With HSE06, we obtain for ZrSn₂GeO₈ (space group Pm, no. 6) (remark: doubtful: it includes the strain energy of another functional's geometry) a Sn₃GeO₈–Zr₃GeO₈ mixing energy (P2/m endmembers as reference) of 4.351 meV atom⁻¹.